DFT results

Q: What does LDA give for SnS [P4/nmm] (started as P4/nmm)?
A: The calculated band gap is 0.24 eV.
In the lab, SnS (orthorhombic, Pnma) shows a band gap of 1.08 eV.